Calculated properties

Calculations on Fm-3m BaF2(110) on Fd-3m MgSc2S4(110) with r2SCAN+rVV10 with HSE06 band edges yield a valence band offset ΔEv (positive if lower in MgSc2S4) of -3.61 eV and a conduction band offset ΔEc (positive if lower in MgSc2S4) of 2.61 eV.
Calculations on P63mc CdSe(11-20) on R-3 SbI3(10-11) with r2SCAN+rVV10 with HSE06 band edges yield a valence band offset ΔEv (positive if lower in SbI3) of 0.204 eV and a conduction band offset ΔEc (positive if lower in SbI3) of -0.528 eV.
Calculations on the LiH(100) [Fm-3m]/CdS(10-10) [P63mc] interface with r2SCAN+rVV10 with HSE06 band edges yield a valence band offset ΔEv (positive if lower in CdS) of 0.210 eV and a conduction band offset ΔEc (positive if lower in CdS) of 1.98 eV.
Calculations on the SrTiO3(110) [Pm-3m]/Sr2Ta2O7(010) [Cmcm] interface with r2SCAN+rVV10 with HSE06 band edges yield a valence band offset ΔEv (positive if lower in Sr2Ta2O7) of 0.813 eV and a conduction band offset ΔEc (positive if lower in Sr2Ta2O7) of -0.209 eV.
With r2SCAN+rVV10 with HSE06 band edges, we obtain for R-3m CuCrO2(1-102) on Cmcm BaZnOS(010) a valence band offset ΔEv (positive if lower in BaZnOS) of 0.614 eV and a conduction band offset ΔEc (positive if lower in BaZnOS) of 0.497 eV.
Calculations on the MgO(100) [Fm-3m]/Ca3BiN(100) [Pm-3m] interface with r2SCAN+rVV10 with HSE06 band edges yield a valence band offset ΔEv (positive if lower in Ca3BiN) of -4.57 eV and a conduction band offset ΔEc (positive if lower in Ca3BiN) of 1.41 eV.
With r2SCAN+rVV10 with HSE06 band edges, we obtain for P42/nmc HgI2(001) on P-1 Ca2V2O7(101), fit 3 a valence band offset ΔEv (positive if lower in Ca2V2O7) of 1.03 eV and a conduction band offset ΔEc (positive if lower in Ca2V2O7) of -1.71 eV.
Calculations on Fm-3m RbF(100) on C2/m As2Te3(001), fit 2 with r2SCAN+rVV10 with HSE06 band edges yield a valence band offset ΔEv (positive if lower in As2Te3) of -2.64 eV and a conduction band offset ΔEc (positive if lower in As2Te3) of 4.44 eV.
With r2SCAN+rVV10 with HSE06 band edges, we obtain for the LaNbO4(010) [C2/c]/TiO2(100) [P42/mnm] interface a valence band offset ΔEv (positive if lower in TiO2) of -0.357 eV and a conduction band offset ΔEc (positive if lower in TiO2) of 1.53 eV.
With r2SCAN+rVV10 with HSE06 band edges, we obtain for the CaSO4(001) [Cmcm]/GaP(110) [F-43m] interface a valence band offset ΔEv (positive if lower in GaP) of -2.94 eV and a conduction band offset ΔEc (positive if lower in GaP) of 3.06 eV.
With r2SCAN+rVV10 with HSE06 band edges, we obtain for the NaBr(110) [Fm-3m]/RuAs2(010) [Pnnm] interface a valence band offset ΔEv (positive if lower in RuAs2) of -2.17 eV and a conduction band offset ΔEc (positive if lower in RuAs2) of 2.17 eV.
With r2SCAN+rVV10 with HSE06 band edges, we obtain for the Na2Se(111) [Fm-3m]/SnSe(100) [Pnma] interface a valence band offset ΔEv (positive if lower in SnSe) of -0.569 eV and a conduction band offset ΔEc (positive if lower in SnSe) of 1.40 eV.
Calculations on the CaF2(110) [Fm-3m]/CuBSe2(101) [I-42d] interface, coincidence cell 2 with r2SCAN+rVV10 with HSE06 band edges yield a valence band offset ΔEv (positive if lower in CuBSe2) of -5.00 eV and a conduction band offset ΔEc (positive if lower in CuBSe2) of 2.15 eV.
With r2SCAN+rVV10 with HSE06 band edges, we obtain for the LiF(100) [Fm-3m]/SrZrO3(100) [Pm-3m] interface a valence band offset ΔEv (positive if lower in SrZrO3) of -3.26 eV and a conduction band offset ΔEc (positive if lower in SrZrO3) of 3.74 eV.
Calculations on the LiCl(100) [Fm-3m]/MgCN2(01-12) [R-3m] interface with r2SCAN+rVV10 with HSE06 band edges yield a valence band offset ΔEv (positive if lower in MgCN2) of -1.50 eV and a conduction band offset ΔEc (positive if lower in MgCN2) of 1.36 eV.
Calculations on the MgCl2(0001) [P-3m1]/CdSe(110) [F-43m] interface with r2SCAN+rVV10 with HSE06 band edges yield a valence band offset ΔEv (positive if lower in CdSe) of -2.84 eV and a conduction band offset ΔEc (positive if lower in CdSe) of 2.77 eV.